Calculated properties

Calculations on the second transition state in the aqueous cleavage of the Ge-H bond of Ge(GeH3)2(OH)-H (a cluster model of germanium) by F⁻ (3 further explicit waters, etchant at 1 mol/L, direct path with no adduct; at this point: H transfer) with ωB97M-V/SMD//B3LYP-D4 yield a net atomic charge of the germanium centre from intrinsic atomic orbitals of 0.94 e and a leaving-hydrogen IAO charge of -0.43 e.
Calculations on single missing O atom in a stack of amorphous Al2O3 between two TaN(001) electrodes with 4.8 further O atoms per nm² (9.5 Å from the electrode's outer plane at interface 1, in the amorphous Al2O3, at a site bonded to 2 Al, 8.0×10¹³ per cm²) with DFT (r2SCAN) (remark: one site in one model; unstable Bader basins) yield a number of electrons transferred from the defect to the electrode (Bader) of -0.01.
Calculations on an N atom (in CH5InN; bonded to 2 H and In; accepting 2 H bonds from N) of the adsorbed product of the step N-InMe2* + NH3 → N-InMe(NH2)* + CH4 (earlier: InMe3 binds at N-H and loses Me as CH4) on β-Si3N4(0001) slab terminated by 6.0 NH2 and 6.0 NH per square nanometer of surface (coverage 0.67 per nm²) with PBEsol ΔSCF on r2SCAN+rVV10 geometries (remark: not checked against measurements; the product may have lower forms) yield an E_B(N 1s) − E_B(N 1s of N bonded to 3 H in gas-phase NH3) of -3.79 eV.
Calculations on polar orthorhombic (Pca21) ZrO2 with B on 6.25% of the cation sites and compensating vacancies on 1.56% of the O sites (stress-free, one quasi-random Zr30B2O63 cell, single domain, axis 1 the long one and 3 along the polarization as counted from fluorite) with DFT-PBEsol (remark: not checked against measurements) yield a stiffness tensor element c11 of 333 GPa, a stiffness tensor element c22 of 335 GPa, a stiffness tensor element c33 of 332 GPa, a stiffness tensor element c23 of 122 GPa, a stiffness tensor element c13 of 114 GPa and a stiffness tensor element c12 of 136 GPa.